Computed values

A substitutional N impurity at the As site (site 3 of 8) in In₅Al₃As₈ (space group R3m) (1 in 24) was studied in PBEsol (remark: doubtful: it relaxed to a cell whose proportions differ from the given one's by over 8%), where its calculated gap between filled and empty levels equals 0.000 eV.
A neutral Ta antisite on the Al site (12-fold site) in TaCoAl₅ (space group P4/mmm) (28-atom cell, from the pure elements) was studied in PET-OMat-S (machine-learned potential), where its defect formation energy equals -0.11 eV.
Within HSE06, a substitutional In impurity at the B site (site 2 of 2) in Al₂B₃N₅ (space group I4̄m2) (6.67% In) is found to have a lattice constant a of 2.774 Å, a lattice constant c of 20.27 Å, a mean distance from the doped site to its 4 nearest neighbours of 2.038 Å and a change in volume per atom of 4.116 %.
Within PBEsol, a neutral Cu vacancy in Sr2NiCuAs2 (space group P-6m2) (24-atom cell, from the pure elements) is found to have a defect formation energy of 0.71 eV.
LiTaCoAl (space group F4̄3m) was studied in HSE06, where its calculated band gap equals 1.45 eV.
Within HISS, the NaRuBi₂O₆(001) surface (space group P2₁/c) (4.0 Å film) (remark: not the ground state) is found to have a calculated band gap of 2.55 eV.
the ZrCo₄Ge₆(001) surface (space group I4̄2m) (12.8 Å film) was studied in LDA (remark: doubtful: it includes the strain energy of another functional's geometry), where its surface energy equals 1.60 J/m².
Within r2SCAN, Ge substituting for Sb (9-fold site) in Pd2Sb (space group Cc) (1 in 12) is found to have a substitution energy of -0.01 eV.
Within HSE06, a (001)-oriented film of WMoIrAg (about 10 Å thick (on the ordered crystal's own axes), with Ru for the outermost Mo) is found to have a density of states within about 0.2 eV of the Fermi level of 0.790 states/eV per atom.
the Mg₂Rh(110) surface (space group I4/mmm) (4.5 Å film) was studied in PBEsol, where its density of states within about 0.2 eV of the Fermi level equals 0.777 states/eV per atom.
Within r2SCAN, a substitutional Hg impurity at the In site in PdAu₃In (space group C2/c) (1 in 6) is found to have a lattice constant a of 4.084 Å, a lattice constant b of 21.56 Å, a lattice constant c of 3.981 Å, a mean distance from the doped site to its 12 nearest neighbours of 2.933 Å and a change in volume per atom of 0.104 %.
Within r2SCAN, neutral H at an interstitial site in TiTa₂VSi₈ (space group C2) (36-atom cell) is found to have a density of states within about 0.4 eV of the Fermi level of 0.399 states/eV per atom.
SnGe₃Si₃ (space group Cm) was studied in HISS, where its calculated widest gap near the Fermi level equals 0.654 eV and its calculated gap between filled and empty levels equals 0.654 eV.
the Ta₂Nb₂Mn(101) surface (space group I4/mmm) (12.4 Å film) was studied in HISS, where its calculated band gap equals 0.00 eV.
Within r2SCAN, Ti₃InS₆ (space group R3̄) is found to have a lattice constant a of 5.932 Å and a lattice constant c of 22.90 Å.
A neutral H interstitial in ZrInSb2 (space group Amm2) (24-atom cell) was studied in r2SCAN, where its largest shift of a host atom equals 0.159 Å.